DFT results

Calculations on tetragonal Sc3Ru2Cu (No. 123) with r2SCAN yield a C11 of 232 GPa, a C12 of 81.2 GPa, a C13 of 81.6 GPa, a C33 of 188 GPa, a C44 of 47.8 GPa and a C66 of 49.9 GPa.